With r²SCAN+D3(BJ), we obtain for Mg4SnSiO8 in F-43m (remark: doubtful) a direction-averaged hole mass m_h (harmonic mean) of 1.065 m₀.